First-principles data

We ran revPBE on ordered Al0.25In0.75P (P-43m, cubic) (remark: doubtful: it includes the strain energy of another functional's geometry) and found that its energy of mixing from InP and AlP in the F-43m structure is 11.68 meV/atom.

When ordered Al0.5In0.5P (P-4m2, tetragonal) is calculated with PBE+D3(BJ) (remark: doubtful: it includes the strain energy of another functional's geometry), the energy of mixing from InP and AlP in the F-43m structure is 13.18 meV/atom.